r2SCAN run on Zn4Ga3Al (C2/m) finished: interband ε2 (0.5 eV) = 80, interband ε2 (0.75 eV) = 79, interband ε2 (1 eV) = 75, interband ε2 (1.25 eV) = 68, interband ε2 (1.5 eV) = 60, interband ε2 (2 eV) = 37
r2SCAN+U run on YbFe2O4 (C2/m, monoclinic) finished: interband ε2 (0.5 eV) = 0.23, interband ε2 (0.75 eV) = 0.01, interband ε2 (1 eV) = 0.51, interband ε2 (1.25 eV) = 0.11, interband ε2 (1.5 eV) = 0.45, interband ε2 (2 eV) = 1.1